Relaxed structures from a DFT study of interstitial H in amorphous In-La oxide (In:La = 5:1)

They can include metastable forms and reference structures, such as a clean host or a free molecule. Learned potentials proposed many of the starting structures, and made any amorphous part.

A periodic cell (HIn50La10O90, charge +1), relaxed in r2SCAN:
151
Lattice="12.7858 0 0 0 12.7858 0 0 0 12.7858" pbc="T T T"
La 8.469 7.524 0.079
O 2.125 10.914 0.148
La 4.009 12.492 0.114
In 0.725 5.768 0.219
O 9.435 11.837 0.324
In 3.885 3.768 0.358
O 2.448 6.994 0.427
O 1.877 1.006 0.678
O 6.48 0.123 0.831
In 1.279 8.849 0.85
In 0.526 12.143 0.835
In 7.099 10.978 0.878
O 0.349 3.984 1.182
O 12.597 7.341 1.286
O 5.12 10.276 1.263
O 11.45 1.209 1.473
O 6.259 2.906 1.47
O 4.591 5.324 1.52
La 4.455 7.689 1.537
O 8.35 9.525 1.527
In 6.645 4.988 1.608
O 12.49 10.294 1.566
In 10.334 10.384 1.631
O 9.79 3.691 1.736
O 6.786 7.146 1.857
O 9.588 6.755 2.237
La 8.785 1.189 2.278
O 3.329 2.947 2.337
O 3.997 0.093 2.545
In 11.718 3.111 2.468
O 2.469 9.288 2.507
In 2.173 1.219 2.893
O 0.776 12.405 2.937
In 5.171 1.912 3.006
In 11.514 7.32 3.05
In 4.144 10.71 3.089
O 9.96 12.008 3.098
La 1.886 4.654 3.25
In 8.318 8.342 3.201
In 9.535 5 3.341
O 10.391 9.128 3.373
O 7.424 4.777 3.521
O 11.828 5.061 3.516
In 0.684 10.336 3.539
O 0.575 2.454 3.646
In 11.687 0.331 3.676
O 7.089 1.418 3.841
O 3.125 6.451 3.864
O 10.324 2.038 3.975
O 4.775 8.666 3.958
O 7.82 10.274 4.248
O 0.402 8.287 4.271
In 2.666 8.352 4.615
O 5.133 3.188 4.737
O 2.437 10.549 4.745
O 11.928 11.058 4.744
La 5.394 6.205 4.788
O 7.509 7.481 4.819
O 5.168 11.395 4.759
In 9.768 10.704 4.904
O 2.739 1.291 4.995
In 7.24 3.366 5.037
O 10.648 6.839 5.107
In 6.187 9.501 5.336
O 9.571 4.433 5.39
O 1.204 4.505 5.489
O 12.158 0.864 5.702
In 11.755 4.984 5.71
In 0.896 2.341 5.847
In 3.429 12.125 5.826
La 7.026 12.693 5.797
In 8.719 6.33 6.043
In 11.951 8.261 5.991
In 10.155 1.929 6.139
O 9.452 12.512 6.157
O 6.955 5.103 6.279
O 7.985 2.177 6.476
In 4.102 2.559 6.475
O 10.232 9.381 6.526
O 4.047 5.05 6.573
In 12.497 11.788 6.557
O 5.793 7.843 6.663
O 2.654 7.906 6.687
O 4.826 0.536 6.876
O 11.828 3.193 6.866
In 2.117 5.813 6.92
O 12.695 6.489 6.95
O 6.957 10.598 6.973
O 1.673 12.188 7.085
O 0.044 9.659 7.346
O 3.9 10.532 7.438
O 2.246 2.463 7.485
In 5.735 5.149 7.93
O 8.686 7.239 7.857
In 1.962 10.025 7.917
In 4.387 8.343 8.05
In 7.643 8.989 8.112
O 5.402 3.071 8.182
O 11.317 11.825 8.203
O 7.311 0.256 8.322
O 9.726 1.841 8.373
In 9.286 12.438 8.402
In 10.906 9.611 8.506
In 7.578 2.438 8.596
In 1.973 0.769 8.693
La 5.355 11.876 8.841
O 10.84 4.851 8.975
O 1.7 5.668 8.964
In 11.365 2.844 9.106
In 12.473 6.143 9.058
O 8.971 10.301 9.142
O 4.915 6.524 9.229
O 5.899 9.41 9.152
O 7.53 4.666 9.283
O 11.049 7.68 9.443
In 9.222 6.119 9.534
O 2.835 8.734 9.465
O 0.176 1.498 9.597
O 1.443 11.499 9.616
O 3.688 0.786 9.815
In 4.681 2.584 10.147
In 12.22 12.167 10.051
O 6.661 1.94 10.442
O 11.512 10.214 10.465
O 9.997 12.588 10.457
O 7.778 7.293 10.601
La 2.993 6.414 10.764
In 6.348 5.767 10.877
In 2.396 10.214 10.955
O 4.706 4.485 11.132
In 5.736 9.184 11.149
O 4.43 10.867 11.092
O 12.548 6.239 11.238
In 9.446 10.647 11.245
O 11.078 2.82 11.395
In 11.849 8.313 11.367
H 11.042 5.824 11.496
O 10.045 5.8 11.649
O 1.081 8.704 11.568
O 7.459 10.073 11.806
O 12.4 0.105 11.962
O 2.142 4.333 12.023
O 5.144 7.415 11.967
La 0.663 2.44 12.089
In 10.412 0.821 12.247
O 4.476 1.964 12.255
In 9.506 3.925 12.44
In 6.668 1.876 12.475
O 7.603 4.988 12.527
O 10.286 9.024 12.535
O 8.733 1.984 12.725

A periodic cell (HIn50La10O90, charge +1), relaxed in HSE06:
151
Lattice="12.7858 0 0 0 12.7858 0 0 0 12.7858" pbc="T T T"
La 8.473 7.51 0.09
La 4.024 12.484 0.133
In 0.75 5.78 0.207
O 2.165 10.928 0.165
O 2.458 7.031 0.332
O 9.452 11.817 0.314
In 3.881 3.718 0.352
O 1.874 1.01 0.678
O 6.468 0.082 0.777
In 0.558 12.123 0.819
In 1.268 8.832 0.866
In 7.089 10.95 0.864
O 0.35 4.013 1.197
O 5.121 10.271 1.283
O 6.186 2.904 1.441
O 4.578 5.325 1.418
O 12.684 7.289 1.397
O 11.432 1.256 1.476
La 4.452 7.668 1.515
O 8.352 9.528 1.533
In 6.611 4.983 1.599
O 12.499 10.296 1.571
In 10.34 10.383 1.624
O 9.794 3.707 1.751
O 6.781 7.138 1.823
La 8.827 1.195 2.309
O 9.593 6.77 2.26
O 3.321 2.954 2.351
O 4.004 0.105 2.541
In 11.716 3.137 2.483
O 2.471 9.268 2.499
In 2.177 1.218 2.892
O 0.773 12.41 2.913
In 5.176 1.905 3.012
In 11.512 7.321 3.087
In 4.138 10.701 3.091
O 9.99 12.014 3.095
In 8.33 8.355 3.205
La 1.878 4.65 3.257
In 9.501 5.014 3.336
O 10.4 9.14 3.361
O 7.398 4.746 3.496
O 11.805 5.054 3.543
In 0.687 10.346 3.539
O 0.575 2.451 3.639
In 11.71 0.344 3.674
O 7.103 1.417 3.825
O 3.151 6.448 3.795
O 10.338 2.032 3.992
O 4.776 8.669 3.964
O 0.414 8.317 4.301
O 7.85 10.255 4.279
In 2.661 8.335 4.586
O 2.459 10.559 4.702
O 11.951 11.084 4.748
O 5.169 11.407 4.746
O 5.137 3.117 4.765
La 5.381 6.271 4.843
O 7.516 7.454 4.788
In 9.796 10.711 4.897
O 2.715 1.262 4.995
In 7.222 3.386 5.047
O 10.676 6.866 5.132
In 6.176 9.547 5.324
O 9.547 4.49 5.376
O 1.204 4.502 5.486
O 12.167 0.863 5.705
In 11.738 4.989 5.714
In 0.887 2.345 5.834
In 3.415 12.114 5.82
La 7.026 12.718 5.801
In 8.715 6.355 6.044
In 11.995 8.254 6.027
In 10.161 1.904 6.144
O 9.443 12.511 6.165
O 6.938 5.126 6.277
O 7.999 2.196 6.466
In 4.097 2.52 6.484
O 10.288 9.403 6.512
O 4.053 5.035 6.575
O 2.713 7.824 6.633
In 12.495 11.793 6.567
O 5.818 7.913 6.663
O 4.825 0.508 6.856
O 11.799 3.196 6.851
In 2.122 5.781 6.933
O 12.698 6.468 6.966
O 6.93 10.631 6.973
O 1.665 12.194 7.114
O 0.068 9.67 7.369
O 3.869 10.521 7.432
O 2.235 2.452 7.463
In 5.73 5.114 7.934
O 8.677 7.263 7.855
In 4.361 8.339 8.033
In 1.947 10.095 7.996
In 7.61 9.004 8.086
O 5.411 3.047 8.174
O 11.318 11.843 8.209
O 7.306 0.265 8.323
O 9.725 1.839 8.377
In 9.277 12.439 8.409
In 10.889 9.624 8.495
In 7.587 2.432 8.592
In 1.956 0.794 8.706
La 5.344 11.86 8.808
O 10.855 4.851 9.011
O 1.698 5.667 8.972
In 11.348 2.842 9.118
In 12.482 6.143 9.076
O 5.88 9.403 9.142
O 8.955 10.303 9.124
O 4.92 6.518 9.198
O 7.534 4.666 9.264
O 11.063 7.688 9.417
In 9.221 6.12 9.523
O 2.821 8.751 9.47
O 0.167 1.512 9.614
O 3.713 0.789 9.741
O 1.437 11.519 9.665
In 4.714 2.558 10.141
In 12.204 12.171 10.066
O 11.469 10.226 10.443
O 6.7 1.988 10.459
O 9.983 12.586 10.463
O 7.797 7.249 10.623
La 3.047 6.351 10.754
In 6.365 5.743 10.877
In 2.405 10.214 10.986
O 4.713 4.469 11.091
In 5.729 9.183 11.131
O 4.433 10.865 11.093
In 9.432 10.642 11.239
O 12.538 6.276 11.259
In 11.828 8.334 11.333
O 11.053 2.804 11.407
H 11.023 5.824 11.516
O 1.006 8.81 11.609
O 10.035 5.777 11.657
O 7.458 10.041 11.804
O 5.152 7.416 11.939
O 12.384 0.096 11.982
O 2.14 4.305 12.029
La 0.621 2.44 12.143
O 4.479 1.939 12.224
In 10.397 0.811 12.257
In 6.676 1.854 12.484
In 9.498 3.913 12.462
O 7.601 4.97 12.54
O 10.282 9.012 12.526
O 8.73 1.974 12.771

A periodic cell (In50La10O90), relaxed in r2SCAN:
150
Lattice="12.7858 0 0 0 12.7858 0 0 0 12.7858" pbc="T T T"
La 8.531 7.45 0.065
La 4.054 12.493 0.092
In 0.618 5.745 0.183
O 2.193 10.943 0.174
In 3.832 3.786 0.322
O 9.441 11.853 0.31
O 2.365 6.933 0.497
O 1.889 1.008 0.662
O 6.526 0.165 0.829
In 0.563 12.12 0.811
In 1.24 8.811 0.867
In 7.111 11.003 0.851
O 0.32 3.972 1.16
O 12.482 7.344 1.213
O 5.136 10.303 1.268
O 11.419 1.223 1.467
O 6.362 2.876 1.534
O 4.575 5.306 1.503
La 4.426 7.682 1.505
O 8.337 9.515 1.478
In 6.629 4.977 1.611
O 12.488 10.294 1.565
In 10.322 10.385 1.606
O 9.784 3.733 1.706
O 6.753 7.137 1.855
La 8.754 1.23 2.238
O 3.335 2.948 2.32
O 9.554 6.749 2.254
O 4.004 0.098 2.53
In 11.696 3.12 2.454
O 2.459 9.274 2.497
In 2.172 1.221 2.869
O 0.763 12.413 2.916
In 5.179 1.898 2.994
In 11.482 7.323 3.037
In 4.146 10.716 3.078
O 9.931 12.011 3.081
La 1.891 4.664 3.201
In 8.272 8.345 3.168
In 9.518 4.993 3.347
O 10.362 9.13 3.349
O 7.405 4.792 3.535
O 11.82 5.074 3.5
In 0.68 10.346 3.528
In 11.659 0.332 3.634
O 0.575 2.467 3.613
O 7.098 1.406 3.859
O 3.128 6.445 3.858
O 4.771 8.673 3.942
O 10.303 2.055 3.959
O 0.386 8.284 4.238
O 7.799 10.274 4.222
In 2.664 8.353 4.594
O 5.13 3.164 4.727
O 2.436 10.557 4.721
O 11.912 11.052 4.723
La 5.404 6.216 4.782
O 7.522 7.493 4.829
O 5.157 11.4 4.762
In 9.75 10.697 4.88
O 2.728 1.278 4.976
In 7.229 3.366 5.037
O 10.636 6.838 5.102
In 6.178 9.504 5.33
O 9.569 4.434 5.395
O 1.207 4.497 5.446
O 12.147 0.862 5.657
In 11.755 4.98 5.693
In 0.894 2.334 5.813
In 3.417 12.124 5.829
La 7.017 12.696 5.801
In 11.95 8.257 5.973
In 10.149 1.932 6.123
In 8.723 6.335 6.069
O 9.448 12.509 6.147
O 6.954 5.106 6.282
O 7.978 2.182 6.48
In 4.099 2.564 6.472
O 4.061 5.025 6.545
O 10.222 9.371 6.506
In 12.472 11.793 6.533
O 5.77 7.847 6.65
O 2.652 7.886 6.654
O 11.835 3.182 6.839
O 4.808 0.536 6.887
In 2.127 5.794 6.872
O 12.694 6.485 6.92
O 6.964 10.593 6.96
O 1.648 12.191 7.079
O 0.038 9.664 7.316
O 3.875 10.538 7.44
O 2.237 2.45 7.463
In 5.731 5.157 7.935
O 8.658 7.211 7.905
In 1.935 10.054 7.943
In 4.35 8.334 8.04
In 7.628 8.977 8.108
O 5.401 3.072 8.178
O 11.317 11.819 8.194
O 7.309 0.253 8.319
O 9.724 1.836 8.361
In 9.285 12.432 8.393
In 10.9 9.592 8.491
In 7.575 2.444 8.598
In 1.971 0.768 8.688
O 10.815 4.831 8.934
O 1.7 5.589 8.884
La 5.36 11.86 8.856
In 12.461 6.095 9.025
In 11.364 2.839 9.097
O 5.868 9.412 9.114
O 8.968 10.295 9.119
O 4.857 6.525 9.206
O 7.498 4.696 9.307
O 11.046 7.658 9.41
O 2.778 8.728 9.448
O 0.171 1.477 9.584
In 9.228 6.137 9.625
O 1.46 11.503 9.631
O 3.673 0.792 9.84
In 4.675 2.589 10.145
In 12.222 12.133 10.051
O 6.652 1.933 10.431
O 11.51 10.177 10.44
O 10.009 12.586 10.444
O 7.622 7.401 10.622
La 2.865 6.418 10.734
In 6.277 5.787 10.885
In 2.436 10.215 10.977
O 4.64 4.492 11.101
O 0.115 6.363 11.088
In 5.826 9.114 11.111
O 4.465 10.835 11.081
In 9.457 10.643 11.229
O 11.106 2.823 11.364
In 11.834 8.227 11.351
O 9.958 5.91 11.636
O 1.043 8.821 11.614
O 7.428 10.228 11.727
O 5.012 7.437 11.944
O 12.389 0.081 11.965
O 2.096 4.296 12.001
La 0.657 2.416 12.061
In 10.406 0.841 12.229
O 4.516 1.993 12.277
In 9.557 4.03 12.379
In 6.699 1.944 12.47
O 7.506 4.949 12.505
O 10.285 9.031 12.507
O 8.766 2.063 12.679

A periodic cell (HIn50La10O90, charge -1), relaxed in r2SCAN:
151
Lattice="12.7858 0 0 0 12.7858 0 0 0 12.7858" pbc="T T T"
In 0.409 5.743 0.083
La 8.279 7.499 0.057
O 1.907 10.788 0.108
La 3.86 12.418 0.067
In 3.906 3.67 0.315
O 9.297 11.899 0.341
O 1.804 0.928 0.64
In 7.021 11.056 0.835
In 0.402 12.083 0.805
O 6.467 0.221 0.948
O 12.13 7.407 0.948
In 1.184 8.697 0.864
O 0.18 3.924 1.009
O 1.963 6.621 1.162
O 5.05 10.328 1.241
O 6.105 2.947 1.401
O 4.473 5.308 1.444
O 11.343 1.157 1.485
La 4.344 7.666 1.474
In 6.549 5.009 1.594
O 8.149 9.53 1.553
O 12.36 10.239 1.569
In 10.18 10.39 1.625
O 9.77 3.699 1.712
La 8.747 1.187 2.235
O 9.403 6.752 2.247
O 6.568 7.067 2.231
O 3.286 2.895 2.28
In 11.678 3.091 2.425
O 3.935 0.047 2.544
O 2.424 9.256 2.481
In 2.119 1.197 2.864
In 11.376 7.328 2.939
O 0.705 12.386 2.894
In 5.146 1.827 2.951
La 1.947 4.792 2.991
In 4.164 10.691 3.124
O 9.872 11.987 3.117
In 8.164 8.345 3.229
In 9.471 4.98 3.323
O 10.254 9.117 3.346
O 11.784 5.107 3.385
O 7.382 4.673 3.493
In 0.658 10.325 3.489
O 0.542 2.468 3.566
In 11.619 0.302 3.653
O 7.052 1.358 3.834
O 3.191 6.424 3.916
O 10.283 2.027 3.963
O 4.766 8.698 4.025
O 0.338 8.25 4.143
O 7.741 10.296 4.375
In 2.651 8.34 4.579
O 5.082 3.103 4.693
La 5.452 6.224 4.721
O 2.401 10.545 4.713
O 11.896 11.023 4.715
O 5.139 11.373 4.827
O 7.512 7.529 4.95
In 9.729 10.659 4.913
O 2.659 1.23 4.972
In 7.165 3.299 5.024
O 10.635 6.841 5.046
O 1.186 4.526 5.346
O 9.601 4.433 5.373
In 6.166 9.433 5.507
In 11.779 4.989 5.59
O 12.133 0.842 5.669
In 0.875 2.36 5.75
In 3.379 12.106 5.844
La 6.997 12.608 5.823
In 11.952 8.262 5.914
In 10.14 1.939 6.115
In 8.752 6.313 6.085
O 9.445 12.469 6.168
O 6.974 5.066 6.255
O 7.971 2.138 6.453
In 4.08 2.553 6.472
O 10.278 9.377 6.519
In 12.415 11.76 6.544
O 4.055 4.947 6.568
O 2.652 7.809 6.602
O 11.83 3.202 6.803
In 2.133 5.751 6.802
O 5.749 7.699 6.795
O 4.78 0.521 6.88
O 12.689 6.482 6.872
O 1.599 12.166 7.115
O 6.861 10.464 7.182
O 0.018 9.633 7.315
O 2.192 2.472 7.428
O 3.833 10.489 7.453
In 5.735 5.173 7.9
O 8.854 7.243 7.877
In 1.878 10.091 8.002
In 4.263 8.294 8.071
O 5.426 3.072 8.164
O 11.297 11.766 8.237
O 7.291 0.218 8.308
O 9.726 1.823 8.339
In 9.264 12.391 8.386
In 7.518 8.775 8.468
In 10.878 9.53 8.53
In 7.565 2.408 8.576
In 1.926 0.783 8.659
O 1.722 5.628 8.894
In 12.536 6.149 8.949
La 5.327 11.766 8.893
O 10.935 4.834 8.986
In 11.37 2.818 9.074
O 8.941 10.231 9.147
O 7.564 4.665 9.269
O 4.867 6.456 9.298
O 2.602 8.606 9.349
O 5.689 9.278 9.338
O 11.191 7.615 9.538
O 0.144 1.449 9.58
In 9.346 6.109 9.61
O 1.413 11.378 9.724
O 3.634 0.814 9.75
In 4.683 2.561 10.114
In 12.205 12.054 10.091
O 6.657 1.898 10.418
O 7.833 7.389 10.374
O 9.922 12.577 10.445
O 11.418 10.141 10.523
In 6.424 5.759 10.841
La 2.978 6.304 10.765
In 2.33 9.886 11.037
O 4.278 10.975 11.037
O 4.77 4.44 11.144
H 0.032 5.727 11.107
In 9.277 10.687 11.227
O 11.063 2.833 11.346
In 5.418 9.17 11.386
In 11.564 8.235 11.564
O 0.845 8.294 11.606
O 10.053 6.02 11.699
O 7.219 10.267 11.703
O 12.296 0.109 11.952
La 0.671 2.411 12.019
O 2.171 4.255 11.979
O 3.508 8.365 12.06
In 10.331 0.873 12.198
O 4.456 1.859 12.195
O 5.905 7.309 12.281
In 9.589 4.087 12.413
In 6.655 1.879 12.454
O 9.999 9.136 12.544
O 7.601 4.989 12.555
O 8.715 2.098 12.693

A periodic cell (HIn50La10O90, charge -1), relaxed in HSE06:
151
Lattice="12.7858 0 0 0 12.7858 0 0 0 12.7858" pbc="T T T"
In 0.285 5.792 0.13
La 8.33 7.451 0.052
O 1.938 10.762 0.126
La 3.861 12.374 0.089
In 3.917 3.586 0.292
O 9.329 11.871 0.336
O 1.82 0.907 0.633
In 7.008 11.023 0.835
In 0.438 12.061 0.787
In 1.144 8.684 0.914
O 6.523 0.194 0.983
O 0.176 3.952 1.009
O 12.085 7.436 1.015
O 1.913 6.602 1.134
O 4.431 5.304 1.312
O 5.04 10.336 1.275
O 6.041 2.939 1.373
O 11.329 1.186 1.49
La 4.329 7.648 1.457
O 8.146 9.5 1.53
In 6.483 5.006 1.6
O 12.366 10.249 1.574
In 10.182 10.379 1.617
O 9.772 3.7 1.713
La 8.768 1.165 2.257
O 3.288 2.89 2.277
O 9.365 6.76 2.28
O 6.482 7.035 2.316
In 11.675 3.109 2.428
O 3.945 0.054 2.542
O 2.418 9.231 2.485
In 2.124 1.193 2.86
La 1.99 4.798 2.947
O 0.699 12.39 2.872
In 5.162 1.809 2.955
In 11.335 7.333 2.991
O 9.896 11.983 3.113
In 8.135 8.358 3.226
In 4.166 10.697 3.15
In 9.424 4.968 3.303
O 10.233 9.132 3.337
O 11.739 5.115 3.382
O 0.545 2.473 3.539
O 7.348 4.638 3.474
In 0.663 10.343 3.501
In 11.63 0.312 3.641
O 7.068 1.368 3.833
O 3.253 6.446 3.807
O 10.291 2.024 3.971
O 4.763 8.736 4.063
O 0.349 8.283 4.163
O 7.75 10.298 4.38
In 2.651 8.324 4.555
O 5.078 3.033 4.711
O 2.422 10.559 4.685
O 11.909 11.041 4.724
La 5.466 6.317 4.763
O 5.143 11.407 4.836
In 9.736 10.67 4.909
O 2.619 1.2 4.966
In 7.137 3.321 5.04
O 7.536 7.543 4.955
O 10.67 6.878 5.073
O 1.193 4.545 5.309
O 9.583 4.494 5.347
In 6.156 9.502 5.516
In 11.776 5.005 5.563
O 12.14 0.848 5.657
In 0.866 2.38 5.709
La 6.992 12.652 5.839
In 11.994 8.278 5.938
In 3.365 12.111 5.852
In 10.148 1.933 6.111
In 8.76 6.334 6.084
O 9.432 12.473 6.174
O 6.957 5.096 6.26
O 7.986 2.171 6.45
In 4.085 2.546 6.486
O 2.733 7.71 6.541
O 10.316 9.398 6.511
In 12.421 11.78 6.548
O 4.066 4.92 6.581
O 11.812 3.222 6.756
In 2.142 5.701 6.81
O 5.784 7.79 6.817
O 4.771 0.519 6.873
O 12.704 6.479 6.863
O 6.851 10.516 7.188
O 1.59 12.199 7.158
O 0.044 9.66 7.326
O 2.179 2.507 7.383
O 3.805 10.496 7.458
In 5.737 5.139 7.92
O 8.849 7.244 7.883
In 4.237 8.282 8.069
In 1.866 10.167 8.082
O 5.443 3.052 8.168
O 11.302 11.795 8.236
O 7.29 0.234 8.313
O 9.735 1.829 8.332
In 7.503 8.781 8.427
In 9.259 12.399 8.388
In 10.872 9.556 8.514
In 1.922 0.864 8.646
In 7.576 2.406 8.579
O 1.7 5.619 8.899
In 12.528 6.16 8.918
La 5.315 11.747 8.875
O 10.952 4.838 9.005
In 11.348 2.822 9.105
O 8.935 10.225 9.133
O 7.566 4.664 9.273
O 4.857 6.437 9.294
O 2.581 8.617 9.329
O 5.691 9.268 9.32
O 11.217 7.633 9.536
O 0.148 1.478 9.586
In 9.337 6.095 9.611
O 3.652 0.827 9.677
O 1.406 11.368 9.797
In 4.724 2.53 10.12
In 12.212 12.077 10.088
O 6.704 1.935 10.441
O 7.841 7.359 10.388
O 9.909 12.579 10.446
O 11.402 10.179 10.486
La 2.978 6.193 10.779
In 6.43 5.756 10.863
O 4.288 10.946 11.047
O 4.793 4.415 11.118
In 2.365 9.84 11.067
H 0.084 5.73 11.152
In 9.251 10.697 11.215
O 11.035 2.806 11.347
In 5.448 9.141 11.358
In 11.59 8.336 11.515
O 10.025 5.942 11.692
O 0.833 8.332 11.66
O 7.2 10.317 11.685
O 2.215 4.11 11.914
O 12.29 0.093 11.964
O 3.553 8.286 12.001
La 0.648 2.412 12.052
In 10.33 0.852 12.213
O 4.494 1.783 12.172
O 5.979 7.34 12.315
In 9.549 4.043 12.421
In 6.665 1.827 12.473
O 9.998 9.131 12.503
O 7.582 4.99 12.596
O 8.711 2.064 12.727

A periodic cell (In50La10O90), relaxed in r2SCAN:
150
Lattice="12.7858 0 0 0 12.7858 0 0 0 12.7858" pbc="T T T"
O 1.88 10.931 0.034
La 8.309 7.574 0.056
La 3.923 12.526 0.084
In 0.694 5.82 0.209
O 9.395 11.939 0.333
In 3.978 3.794 0.389
O 1.845 1.028 0.668
O 0.004 3.988 0.837
O 12.314 7.574 0.844
In 7.048 11.077 0.827
O 6.475 0.239 0.863
In 1.22 8.899 0.897
In 0.402 12.235 0.865
O 5.067 10.366 1.215
O 6.102 3.039 1.366
La 4.316 7.764 1.406
O 11.431 1.162 1.495
O 8.247 9.614 1.546
In 6.631 5.086 1.6
O 4.543 5.418 1.633
In 10.253 10.441 1.638
O 12.426 10.354 1.607
O 9.809 3.722 1.729
O 1.948 6.632 1.658
O 6.707 7.21 1.944
La 8.835 1.209 2.22
O 9.553 6.804 2.179
O 3.339 2.97 2.309
In 11.738 3.126 2.415
O 3.987 0.117 2.521
O 2.447 9.41 2.511
In 2.171 1.274 2.884
In 11.513 7.385 2.897
In 5.185 1.922 2.961
O 0.765 12.459 2.959
In 4.162 10.749 3.083
O 9.922 12.023 3.139
La 1.956 4.825 3.169
In 8.27 8.371 3.181
In 9.573 5.058 3.307
O 10.348 9.146 3.347
O 11.884 5.173 3.381
O 7.466 4.769 3.477
O 0.596 2.548 3.574
In 0.686 10.403 3.551
In 11.66 0.339 3.699
O 7.108 1.426 3.784
O 4.733 8.67 3.877
O 10.341 2.052 3.968
O 0.36 8.32 4.16
O 7.806 10.306 4.29
O 3.025 6.388 4.471
In 2.677 8.43 4.641
O 5.167 3.188 4.698
La 5.428 6.177 4.729
O 7.519 7.52 4.841
O 2.418 10.592 4.788
O 11.914 11.064 4.767
O 5.169 11.373 4.782
In 9.766 10.677 4.934
O 2.737 1.297 4.981
In 7.274 3.351 4.992
O 10.638 6.855 5.024
O 9.632 4.446 5.345
In 6.181 9.459 5.346
O 1.162 4.501 5.456
In 11.804 5.021 5.639
O 12.197 0.882 5.7
In 0.926 2.381 5.815
La 7.071 12.655 5.775
In 11.934 8.287 5.917
In 3.44 12.154 5.851
In 8.759 6.342 6.023
In 10.182 1.966 6.129
O 7.002 5.096 6.23
O 9.518 12.496 6.185
O 8.02 2.168 6.445
In 4.139 2.604 6.474
O 4.115 4.945 6.608
O 5.645 7.775 6.556
O 10.235 9.368 6.573
In 12.492 11.804 6.579
In 2.209 5.883 6.706
O 2.597 8.054 6.737
O 4.881 0.56 6.844
O 11.829 3.22 6.842
O 12.703 6.545 6.878
O 6.988 10.532 6.993
O 1.675 12.172 7.117
O 0.047 9.66 7.306
O 2.276 2.433 7.466
O 3.923 10.57 7.485
In 5.811 5.149 7.904
O 8.656 7.174 7.864
In 1.967 10.013 7.92
In 4.385 8.358 8.036
O 5.482 3.06 8.19
In 7.724 8.972 8.197
O 7.375 0.221 8.289
O 11.399 11.78 8.289
O 9.764 1.832 8.374
In 9.362 12.419 8.402
In 7.618 2.408 8.588
In 11.017 9.562 8.566
In 1.985 0.757 8.691
O 1.803 5.642 8.776
La 5.393 11.883 8.847
O 10.986 4.868 9.048
In 12.598 6.192 8.993
In 11.423 2.848 9.069
O 5.904 9.383 9.139
O 4.978 6.529 9.205
O 9.073 10.274 9.171
O 7.608 4.651 9.289
O 11.056 7.613 9.416
O 2.781 8.679 9.446
O 0.219 1.488 9.598
In 9.331 6.133 9.588
O 1.526 11.386 9.682
O 3.71 0.78 9.793
In 4.718 2.573 10.133
In 12.322 12.01 10.148
O 6.677 1.854 10.42
O 7.801 7.374 10.508
O 10.048 12.532 10.459
La 2.995 6.355 10.622
O 11.681 10.012 10.586
In 6.423 5.771 10.831
In 2.531 10.054 11.025
O 4.783 4.471 11.138
O 0.386 6.665 11.081
In 5.745 9.174 11.141
O 4.482 10.888 11.097
O 11.093 2.86 11.329
In 9.455 10.659 11.267
In 11.5 7.925 11.53
O 10.111 6.093 11.704
O 7.416 10.195 11.752
O 12.367 0.189 11.941
La 0.713 2.475 11.992
O 5.409 7.374 12.049
O 2.214 4.457 12.109
In 10.379 0.917 12.162
O 4.451 1.958 12.219
O 2.639 8.292 12.258
In 9.681 4.143 12.431
In 6.703 1.949 12.453
O 7.641 5.059 12.539
O 10.117 9.101 12.557
O 8.767 2.146 12.691
